Calculated properties

Compound  Space group  System  Theory  Result
C2H8MnN2O4Te2  P21/c  at 8 GPa  rVV10  hole mass (harmonic mean over directions) 0.985 m_e; largest spin moment on one atom 4.080 μB
beta-lithium nitride  -  -  BLYP  hole mass (harmonic mean over directions) 1.070 m_e